Simulation summary

Ga vacancy with 3 added H near the amorphous Al$_{2}$O$_{3}$/amorphous InGaZnO$_{4}$ interface, 2.2 angstroms inside the InGaZnO$_{4}$ (amorphous) from interface 1 / DFT-HSE06 (remark: one site in one model; includes a wider rearrangement of the stack; an unsure charge correction; not checked against measurements) / dissociation energy into 3 separate interstitial H atoms 4.7 Å into amorphous InGaZnO$_{4}$ (positive if bound), Fermi level at the valence band maximum of amorphous InGaZnO$_{4}$: -3.38 eV